First-principles data

a-InGaZnO4 (low density, 5.24 g/cc), O atom (neighbours Ga at 1.84 Å (which has 4 O), Ga at 1.89 Å (4 O), Zn at 2.01 Å (5 O); 2.53 Å from the defect) at an O vacancy with one H 3.9 Å away (charge -1; as H on metal; the missing O was bonded to 2 In and 1 Ga; the metals nearest to the vacant site are In at 1.6 Å, In at 2.0 Å, In at 2.9 Å, In at 3.5 Å and Ga at 3.5 Å) by r²SCAN ΔSCF (remark: not checked against measurements; a learned potential made the glass; metals trap two of the electrons, and in HSE06 such forms are almost never as stable as charge +1; without the cell's charged background, about 0.2 eV higher per unit of positive charge) → oxygen 1s core-level binding energy minus its mean value in the film without defects 0.18 eV
amorphous-phase Ga2O3, O atom (of a hydroxyl; neighbours Ga at 1.90 Å (which has 5 O), Ga at 2.04 Å (6 O); H at 1.000 Å; 1.0 Å from the defect) at interstitial H (charge -1; as a hydroxyl; nearest metals Ga at 2.4 Å, Ga at 2.4 Å, Ga at 2.6 Å, Ga at 2.6 Å and Ga at 2.6 Å) by LAK ΔSCF on r²SCAN geometries (remark: a learned potential made the glass; metals trap two of the electrons; includes a lasting rearrangement of the glass; without the cell's charged background, about 0.2 eV higher per unit of positive charge) → oxygen 1s core-level binding energy minus its mean value in the film without defects 0.35 eV
amorphous gallium zinc oxide with an atomic Ga:Zn ratio of 2:1, O atom (neighbours Ga at 1.80 Å (which has 4 O), Ga at 1.91 Å (5 O), Ga at 1.96 Å (4 O); 2.47 Å from the defect) at an O vacancy holding two H (charge 0; as two H on metals; the missing O was bonded to 2 Ga and 1 Zn; nearest metals Ga at 1.7 Å, Zn at 1.8 Å, Ga at 2.1 Å, Ga at 3.0 Å and Ga at 3.3 Å) by HSE06 ΔSCF on r²SCAN geometries (remark: not checked against measurements; a learned potential made the glass) → oxygen 1s core-level binding energy minus its mean value in the film without defects -0.18 eV
amorphous HfO2 film on amorphous InGaZnO4, O atom (bonded to 3 Hf at 1.99 to 2.04 Å; 5.8 Å into the amorphous HfO2 from the interface) in a stack by r²SCAN ΔSCF on HSE06 geometries (remark: atoms' shifts narrowly missed their lab check; one small model of the interface) → O 1s chemical shift from the average binding energy in the bulk-like region of the amorphous HfO2 0.18 eV